tetragonal Al<sub>5</sub>NbNi<sub>4</sub> in P4/mmm, #123 by DFT (r2SCAN) → 450 nm reflectance 48 %, 550 nm reflectance 49 %, 633 nm reflectance 55 %, 650 nm reflectance 56 %
Zr2Au6Zn in C2/m by DFT (r2SCAN) → 450 nm reflectance 50 %, 550 nm reflectance 51 %, 633 nm reflectance 49 %, 650 nm reflectance 48 %
tetragonal N<sub>5</sub>ScZr<sub>4</sub> in I4/m, #87 by DFT (r2SCAN) → 450 nm reflectance 65 %, 550 nm reflectance 90 %, 633 nm reflectance 93 %, 650 nm reflectance 93 %
orthorhombic Mg<sub>3</sub>Y<sub>3</sub>Zn<sub>8</sub> in Immm, #71 by DFT (r2SCAN) → 450 nm reflectance 51 %, 550 nm reflectance 59 %, 633 nm reflectance 65 %, 650 nm reflectance 67 %
Pd4Ga3Si in R3 by DFT (r2SCAN) → 450 nm reflectance 52 %, 550 nm reflectance 60 %, 633 nm reflectance 57 %, 650 nm reflectance 56 %
cubic CrMnMoTi in F-43m, #216 by DFT (r2SCAN) → 450 nm reflectance 64 %, 550 nm reflectance 61 %, 633 nm reflectance 59 %, 650 nm reflectance 59 %
BaSrPt in P3m1 by r²SCAN+rVV10 → 450 nm reflectance 23 %, 550 nm reflectance 38 %, 633 nm reflectance 50 %, 650 nm reflectance 51 %
ScZrGa in I4mm by DFT (r2SCAN) → 450 nm reflectance 49 %, 550 nm reflectance 57 %, 633 nm reflectance 56 %, 650 nm reflectance 59 %
Ir3PdSi4 in Pm by DFT (r2SCAN) → 450 nm reflectance 43 %, 550 nm reflectance 42 %, 633 nm reflectance 42 %, 650 nm reflectance 41 %
HfNbP in Pnma by DFT (r2SCAN) → 450 nm reflectance 52 %, 550 nm reflectance 54 %, 633 nm reflectance 54 %, 650 nm reflectance 55 %
Ir2HfGa in I4/mmm by DFT (r2SCAN) → 450 nm reflectance 50 %, 550 nm reflectance 44 %, 633 nm reflectance 54 %, 650 nm reflectance 56 %
orthorhombic La<sub>3</sub>S<sub>2</sub>Se in Immm, #71 by r²SCAN+rVV10 → 450 nm reflectance 23 %, 550 nm reflectance 21 %, 633 nm reflectance 57 %, 650 nm reflectance 62 %
monoclinic Ga<sub>7</sub>Ta<sub>3</sub> in C2/m, #12 by DFT (r2SCAN) → 450 nm reflectance 52 %, 550 nm reflectance 53 %, 633 nm reflectance 53 %, 650 nm reflectance 53 %
Ta4WMo in P4/mmm by DFT (r2SCAN) → 450 nm reflectance 50 %, 550 nm reflectance 52 %, 633 nm reflectance 53 %, 650 nm reflectance 53 %
hexagonal BaGa<sub>6</sub>Y<sub>2</sub> in P6/mmm, #191 by DFT (r2SCAN) → 450 nm reflectance 40 %, 550 nm reflectance 40 %, 633 nm reflectance 49 %, 650 nm reflectance 51 %
tetragonal Ge<sub>3</sub>Ir<sub>4</sub>Y<sub>2</sub>Zr in P-4m2, #115 by DFT (r2SCAN) → 450 nm reflectance 49 %, 550 nm reflectance 43 %, 633 nm reflectance 43 %, 650 nm reflectance 43 %